Computed values

## the reaction CH2C(CH)C(CH2)O* + O* → CH2C(C)C(CH2)O* + OH* on Ru(10-11)
harmonic transition-state theory on optB88-vdW//rev-vdW-DF2 results
remark: the same calculation in rev-vdW-DF2 missed its lab check on barriers
log10 of the forward rate constant in s⁻¹ at 200 °C, per site at unit coverages: -0.8
log10 of the forward rate constant in s⁻¹ at 300 °C, per site at unit coverages: 1.7
log10 of the forward rate constant in s⁻¹ at 400 °C, per site at unit coverages: 3.4
common logarithm of the rate constant of the back reaction in s⁻¹ per site, at 300 °C and unit coverages: 2.7

## tetragonal P42/nmc Hf0.5Zr0.5O2, coherent with the (111) plane of the polar phase at -3% biaxial strain, in its own most stable orientation, one SQS supercell (Hf16Zr16O64)
r²SCAN+rVV10 results
remark: the tetragonal cell is distorted, and is tetragonal only on average
mean Z* of Hf: 5.07 e
mean Z* of Zr: 5.16 e
mean Z* of O: -2.56 e

## SiO2 (P3121), α-quartz-type, [10-10] compressive loading, uniaxial stress conditions
r2SCAN results
(V − V0)/V0 at 12% strain in compression: -9.2 %
(V − V0)/V0 at 14% strain in compression: -10.6 %
(V − V0)/V0 at 16% strain in compression: -11.9 %
(V − V0)/V0 at 18% strain in compression: -13.2 %
(V − V0)/V0 at 20% strain in compression: -14.2 %
(V − V0)/V0 at 22% strain in compression: -14.6 %

## β-Si3N4(0001) with 6.0 NH2 and 6.0 NH per nm², reaction N-H* + SiH3(NSi2H6) → N-SiH3* + disilazane (first ligand exchange), 1.50 nm² cell
r²SCAN+rVV10 results
ΔZPE‡ (transition state minus adsorbed state): -0.03 eV
zero-point vibrational energy (ZPVE) correction to the TS energy, relative to the separated reactants: 0.01 eV
ΔE_ZPE of adsorption, prior to reaction: 0.04 eV
zero-point correction to ΔE_rxn, from the separated reactants to the separated products: -0.02 eV

## homogeneous gas reaction GaF3 + CH3 → GaF2 + CH3F (abstraction route)
ωB97M-V//ωB97X-D3(BJ) results
enthalpy change from reactants to products at 298 K: 40.7 kJ/mol
molar Gibbs energy change on reaction at 100 °C and a pressure of 1 bar: 35.6 kJ/mol
molar Gibbs energy change on reaction at 200 °C and a pressure of 1 bar: 34.9 kJ/mol
molar Gibbs energy change on reaction at 300 °C and a pressure of 1 bar: 34.5 kJ/mol
molar Gibbs energy change on reaction at 400 °C and a pressure of 1 bar: 34.3 kJ/mol

## amorphous Al2O3 surface bearing 7.2 OH groups per nm², reaction O-H* + HfCp(OMe)3 → O-Hf(C5H5)(OMe)2* + MeOH (HfCp(OMe)3 = (cyclopentadienyl)trimethoxohafnium), A = 1.11 nm², P = 10 Pa
transition-state theory on r²SCAN+rVV10 results
remark: this method missed its lab check on sticking probabilities; a lower path may exist; one patch of a glass that a learned potential made; the slab has a lower form
log10 of the site-normalized net reaction rate in s⁻¹ at 150 °C, with competing channels neglected: 4.1
log10 of the site-normalized net reaction rate in s⁻¹ at 250 °C, with competing channels neglected: 4.1
log10 of the site-normalized net reaction rate in s⁻¹ at 350 °C, with competing channels neglected: 4.1
log10 of the site-normalized net reaction rate in s⁻¹ at 450 °C, with competing channels neglected: 4.0

## gas-phase reaction ZnEt2(PMe3) → ZnEt2 + PMe3
ωB97M-V//PBE0-D3(BJ) results
remark: not checked against measurements
bond-breaking enthalpy at 298 K: 32.6 kJ/mol
reaction Gibbs energy, ΔrG, at T = 298 K and p = 1 bar: -13 kJ/mol
reaction Gibbs energy, ΔrG, at T = 500 K and p = 1 bar: -48 kJ/mol
reaction Gibbs energy, ΔrG, at T = 700 K and p = 1 bar: -82 kJ/mol

## Ca/Si co-substituted wurtzite GaN with cation-site fractions of 4.17% Ca and 4.17% Si, fully relaxed, single Ga44Ca2Si2N48 SQS
PBEsol results
remark: not checked against measurements
ε⊥^S (static, E ⊥ c): 10.30
clamped static relative permittivity along the c axis: 11.35

## H-covered Si(110) surface, apart from the reacting sites, reaction Si3H8(g) → Si2H5* + SiH3* (dissociative adsorption) at two bonded surface atoms (bare Si and bare Si), 1.25 nm² simulation cell
rev-vdW-DF2//r²SCAN+rVV10 results
remark: not checked against measurements
adsorption energy before reaction (negative if bound): -0.61 eV
reaction energy with the separated reactants as the zero of energy, to the product: -2.36 eV

## hexagonal BaZrSe3 (P63/mmc), r2SCAN lattice parameters and atomic positions
r²SCAN + SOC + Boltzmann transport with a constant relaxation time results
remark: the same calculation in r2SCAN missed its lab check on Hall coefficients for a constant mean free path; without dispersion, so weakly bound layers or chains may lie too far apart; its Fermi surface is small, so slight doping could change this greatly; it has a gap, or nearly one, in some functional, so may be no metal; the mean Hall coefficient's sign depends on the scattering that is assumed; may not be converged
295 K ordinary Hall coeff. (low field, B along a, − for electrons, + for holes): -2510 ×10⁻¹⁰ m³/C
295 K low-field ordinary Hall coefficient (B along c, electrons negative, holes positive): -5.73 ×10⁻¹⁰ m³/C
low-field ordinary Hall constant at 295 K, averaged over field directions (positive if hole-like): -1680 ×10⁻¹⁰ m³/C

## 2H-MoS2 (P63/mmc), interstitial Ta
DD-RSH-CAM results
remark: a lower state may be missing; a less sure level; a charge may not be stable; this method missed its lab check on levels
zero-phonon line for hole capture in charge state +1: 1.03 eV
relaxation energy E_rel (hole capture, initial charge +1): 0.06 eV
emission peak energy for radiative hole capture in charge state +1: 0.97 eV
spectral width of the emission at T = 300 K (h⁺ capture, initial q = +1): 0.13 eV

## aqueous conversion of [InCl4(H2O)2]⁻ (distorted octahedral, singlet) to [InCl4(H2O)]⁻ (trigonal bipyramidal, singlet), reaction balanced with liquid water
LC-ωPBE-D3(BJ)/SMD//B3LYP-D4 with no outer waters results
remark: not checked against measurements
Gibbs energy change under standard-state conditions at 25 °C: -7.7 kJ/mol

## gaseous PtOCl⁺, triplet, cation of: chlorooxoplatinum
PBE0-D3(BJ)//ωB97X-D3(BJ) results
remark: the singlet is spin-contaminated, so the true gap is probably about twice this
Eel(S = 0) − Eel(S = 1): 0.25 eV

## gaseous SOF3, name: trifluorooxosulfur
B2GP-PLYP-D3(BJ)//ωB97X-D3(BJ) results
AEA: 4.33 eV

## cubic GaAs, substitutional C on the Ga site (C_Ga), N_defect = 1e20 cm^-3, charge state -1, free-carrier scattering omitted
PBEsol (partly with r²SCAN force constants) + T-matrix and Boltzmann transport results
remark: the same calculation in r2SCAN missed its lab check on dopants that give free carriers; the defect's scattering is probably a little low; from a small supercell, whose images affect the defect strongly; the force constants are rough
lattice thermal conductivity at 300 K with a boundary scattering length of 20 nm: 5.01 W/m·K
lattice thermal conductivity at 300 K with a boundary scattering length of 100 nm: 9.54 W/m·K
lattice thermal conductivity at 300 K with a boundary scattering length of 1000 nm: 16.1 W/m·K

## the reaction SiICH3* → SiCH3* + I* on Si-terminated hexagonal MoSi2(10-11)
harmonic transition-state theory on optB88-vdW//rev-vdW-DF2 results
remark: the same calculation in rev-vdW-DF2 missed its lab check on barriers
log10(k1/s⁻¹), forward step, T = 200 °C: 9.2
log10(k1/s⁻¹), forward step, T = 300 °C: 9.8
log10(k1/s⁻¹), forward step, T = 400 °C: 10.3

## zinc-blende SiGe, substitutional Y on the Si site (Y_Si), alloy with ordered site occupancies, energetically preferred defect structure taken separately for each charge
DD-r²SCAN results
remark: not checked against measurements
(0/1-) charge transition level above the VBM: 0.39 eV
pressure coefficient of the (0/-1) charge transition level with respect to the valence band edge: -26 meV/GPa
rate of change with pressure of EC − ET for the (0/-1) level: 10 meV/GPa

## pair of neutral F and Ta atoms in vacuum, spin treatment: unrestricted, state: lowest found
scalar-relativistic LDA results
remark: unlike r2SCAN's
net number of unpaired electrons at 0.9 Å: 2
net number of unpaired electrons at 1 Å: 2
net number of unpaired electrons at 1.1 Å: 2
net number of unpaired electrons at 1.2 Å: 2
net number of unpaired electrons at 1.3 Å: 2
net number of unpaired electrons at 1.4 Å: 2

## homogeneous gas reaction InCl3 + CH3 → InCl2 + CH3Cl (abstraction route)
r²SCAN-D4//ωB97X-D3(BJ) results
remark: the same calculation in ωB97M-V missed its lab check on activation energies
enthalpy of activation at 298 K (doublet pathway, from separated reactants): 35.2 kJ/mol

## gaseous RuBr2(CO)2⁺, doublet, cation of: dibromodicarbonylruthenium
ωB97X-D3(BJ) results
remark: a ground state's spin is unsure
Hirshfeld charge of the ruthenium atom: 0.54 e
net charge on each Br atom from Hirshfeld population analysis: 0.05 e
charge per CO ligand (Hirshfeld): 0.18 e
Hirshfeld spin population on the Ru atom: 0.38
Hirshfeld spin population on each Br atom: 0.32
Hirshfeld α − β electron population per carbonyl ligand: -0.01

## Sb substituting for Si at the coincidence interface of C54 TiSi2(001) with Si-terminated 3C-SiC(111), substituting on the most compressed Si site, one solute atom per 0.59 nm², matched at 3:7 surface cells, rotated by 10.7°, SiC strained by 1.6% and 1%, with a the shortest axis and c the longest
r2SCAN results
remark: not checked against measurements; an idealized interface, with no sites tried inside the SiC
ΔE_seg from a substitutional site in bulk TiSi2 (negative = attractive): 0.26 eV

## a-InGaZnO4 at a low density of 5.53 g/cm³, O atom (bonded to 2 Ga; to 2 Ga and 1 Zn without the defect; 2.57 Å from the defect) at an O vacancy (charge +2; the missing O was bonded to 1 In, 2 Ga and 1 Zn; nearest metals In at 2.4 Å, Ga at 2.5 Å, Zn at 2.5 Å, Ga at 2.7 Å and Ga at 3.3 Å)
HSE06 on r²SCAN geometries results
remark: such values missed their lab check; a learned potential made the glass; the sign means little, as η is near 1
¹⁷O quadrupole coupling constant (C_Q): 4.91 MHz

## amorphous phase of In-Ga-Zn-O with 1:2:1 cation stoichiometry, O atom (bonded to 2 In, 1 Ga and 1 Zn; 3.71 Å from the defect) at an O vacancy holding one H (charge -1; as H on metal; the missing O was bonded to 1 In and 2 Ga; nearest metals Ga at 1.9 Å, In at 2.5 Å, Ga at 2.7 Å, In at 3.0 Å and In at 3.6 Å)
r2SCAN results
remark: not checked against measurements; a learned potential made the glass; metals trap two of the electrons, and in HSE06 such forms are almost never as stable as charge +1; includes a lasting rearrangement of the glass; without the cell's charged background, about 0.2 eV higher per unit of positive charge; with the core hole its sign may differ
O 1s XPS binding energy shift (initial-state approximation) referenced to the mean of all O sites in the defect-free film: 0.14 eV
O 1s binding energy shift in the initial-state approximation, relative to the same atom without the defect: 0.15 eV

## gaseous AlBr3, name: aluminium tribromide
binary-encounter-Bethe (BEB) theory on Hartree-Fock orbitals with an ωB97M-V threshold results
remark: not checked against measurements
peak electron-impact TICS: 13.9 Å²
electron energy at which the ionization cross section peaks: 62 eV